crystal; space group; case; functional; off-center distance of the Ti dopant, charge state 0 [Å]; d_min(Ti–Si), q = -1 [Å]; off-center distance of the Ti dopant, charge state -1 [Å]
ordered Ge0.25Si0.75; #115; Ti(Ge) center, ordered phase of the alloy; DD-RSH-CAM; 0.07; 2.50; 0.05